Computed values

Task: estimate the r2SCAN meta-GGA result for O vacancy with added S near the amorphous Al2O3/amorphous InGaZnO4 interface (within non-crystalline InGaZnO4, 6.4 Å from interface no. 1) (remark: one site in one model; the defect moves or rebonds away from this site; a lower structure may be missing; its depth differs with its charge; not checked against measurements).
Answer: passivation reaction energy (negative if exothermic) exchanging atoms with orthorhombic S8 (Fermi level at mid-gap of amorphous InGaZnO4) 1.30 eV and passivation reaction energy (negative if exothermic) from H2S, releasing H2, Fermi level at mid-gap of amorphous InGaZnO4 1.58 eV